Crystal  Space group  Functional  Bulk modulus [GPa]
Zr3PS3  I4132  DFT (r2SCAN)  86